Task: estimate the r2SCAN+rVV10 result for a neutral V_S center in Ca3CdZnAs2S2 (R3m) (S-rich).
Answer: formation energy E_f 5.4 eV

Q: What does r²SCAN give for KScS2 (R-3m)?
A: The incompressibility is 54 GPa.

Task: estimate the r²SCAN result for MgHf2TiN4 (P4/mmm).
Answer: shear elastic modulus 195 GPa and Young's modulus 467 GPa

Task: estimate the r2SCAN+rVV10 result for AgInSe2 (R-3m).
Answer: formation energy per atom -0.5 eV/atom
Measurements on AgInSe2 (I-42d) find a formation enthalpy of -241.8 kJ/mol.